Simulation summary

DFT (LDA) run on rhombohedral Li₂BiNbO₆ (space group R3̄, no. 148) finished: electron band mass = 0.71 mₑ
DFT (PBE) run on monoclinic YScGa₂N₄ (space group Cm, no. 8), at 9 GPa (remark: doubtful) finished: electron band mass = 0.40 mₑ
vdW-DF run on tetragonal BaSrTi₂O₆ (BST50) (space group P4/mmm, no. 123) finished: electron band mass = 0.59 mₑ
DFT (r2SCAN) run on orthorhombic ordered Sn₀.₅Ge₀.₅O₂ (space group Pnc2, no. 30), (001) in-plane biaxial strain of +3%, no out-of-plane cell relaxation finished: electron band mass = 0.17 mₑ